First-principles data

formula; case; functional; remark; k∥-conserving fraction of electron reflection; fraction of electrons reflected into a different band
Ru(11-20) surface of hcp Ru with one chemisorbed Cl atom per cell; in-plane cell area 80 Å²; DFT-r2SCAN; not checked against measurements; 0.75; 0.49
L1_2-ordered Al3Lu(111) with a single C adatom per supercell; in-plane cell area 120 Å²; DFT-r2SCAN; not checked against measurements; 0.57; 0.29